Calculated properties

With r2SCAN meta-GGA, we obtain for the Ta-Nb-V compound Ta5Nb4V [P4/mmm] a computed band gap with SOC of 0.00 eV.